In2Se5Tl4 in Pna21, (100) facet by r2SCAN+rVV10 (remark: perhaps lowered by a distortion) -> surface energy 0.42 J/m^2
dimolybdenum trioxide in P4/mbm, (100) facet by DFT (r2SCAN) -> surface energy 0.68 J/m^2
CMgN2Ti2 in P-3m1, (01-14) facet by DFT (r2SCAN) -> surface energy 1.39 J/m^2
Heusler Co2FeIn, (100) facet by DFT (r2SCAN) -> surface energy 1.36 J/m^2
CoMg4Ni in F-43m, (100) facet by DFT (r2SCAN) -> surface energy 1.11 J/m^2
Cu2Mn4NNi2 in I4/mmm, (100) facet by DFT (r2SCAN) -> surface energy 1.61 J/m^2
Co2FeGa4 in P4/mmm, (110) facet by DFT (r2SCAN) -> surface energy 1.47 J/m^2
AcAgCdSb2 in P3m1, (01-11) facet by r2SCAN+rVV10 (remark: may be polar) -> surface energy 0.53 J/m^2
As2SSeTe in Cc, (010) facet by r2SCAN+rVV10 -> surface energy 0.37 J/m^2
In3Na3Sn5 in P-43m, (310) facet by r2SCAN+rVV10 -> surface energy 0.66 J/m^2
Fr3KPt2BiSb3 in P21/m, (101) surface by r2SCAN+rVV10 -> surface energy 0.26 J/m^2
MgHfO3 in R-3, (0001) surface by DFT (r2SCAN) -> surface energy 1.07 J/m^2
Co2HHf2 in Cmce, (110) facet by DFT (PBEsol) -> surface energy 2.02 J/m^2
blue vitriol (CuSO4·5H2O), (011) facet by r2SCAN+rVV10 -> surface energy 0.33 J/m^2
RaSiF6 in F-43m, (110) surface by DFT (r2SCAN) -> surface energy 0.26 J/m^2
Ca2F12Li2NdY in P3, (0001) facet by DFT (r2SCAN) -> surface energy 0.92 J/m^2
In3Li in Pnma, (103) facet by DFT (r2SCAN) -> surface energy 0.52 J/m^2
silicon(IV) fluoride in I-43m, (110) facet by r2SCAN+rVV10 -> surface energy 0.11 J/m^2
FeNi2Ge2As in Pnma, (001) surface by DFT (r2SCAN) -> surface energy 1.40 J/m^2
O7Os2Sr2 in Fd-3m, (111) facet by DFT (r2SCAN) (remark: may be polar) -> surface energy 1.12 J/m^2
AlCuLa in P-62m, (11-21) facet by r2SCAN+rVV10 -> surface energy 1.27 J/m^2
Rb3Li(O2)4 in I4/mmm, (110) surface by DFT (r2SCAN) -> surface energy 0.20 J/m^2
BiSc2Te in P63/mmc, (10-12) facet by DFT (r2SCAN) -> surface energy 0.74 J/m^2
AsFrKRb in F-43m, (111) facet by DFT (r2SCAN) (remark: may be polar) -> surface energy 0.23 J/m^2